ferroelectric LiO₃Ta, interstitial W atom / r²SCAN with HSE06 band edges (remark: a lower state may be missing; a further charge may be stable) / lowest stable charge state: 0.00 e